Simulation summary

At the RPBE level, Sn substituting for Ir at the Σ5 (310)[001] symmetric tilt grain boundary in CsCl-type IrAl (one solute atom per 0.85 nm²) (remark: not checked against measurements) shows a minimum segregation energy over all sites, relative to a substitutional site in bulk IrAl (negative if bound) of -2.62 eV.

At the r²SCAN level, Si occupying Ir sites at the coincidence-lattice interface of IrAl(110) against Ta-terminated TaN(0001) (WC structure) (solute on an Ir site 0.8 Å from the interface, one per 1.14 nm², 9:16 cell match, 5.9° rotation, TaN strain -0.4% and -4.2%) (remark: not checked against measurements; an idealized interface, with no sites tried inside the TaN) shows an E_seg relative to a substitutional site in bulk IrAl (negative if bound) of -1.51 eV.